## amorphous InGaZnO4, O atom (bonded to 2 In, 1 Ga and 1 Zn; 3.01 Å from the defect) at interstitial H (charge -1; as a hydroxyl; nearest metals Zn at 2.3 Å, Ga at 2.4 Å, Zn at 2.6 Å, Ga at 2.7 Å and Zn at 2.7 Å)
r2SCAN results
remark: such values missed their lab check; a learned potential made the glass; the structure isn't a minimum in HSE06; it may ionize in a larger cell; metals trap two of the electrons, and in HSE06 such forms are almost never as stable as charge +1; includes a lasting rearrangement of the glass; the sign means little, as η is near 1
¹⁷O quadrupolar coupling constant C_Q: 1.62 MHz
asymmetry parameter η of the electric field gradient tensor: 0.97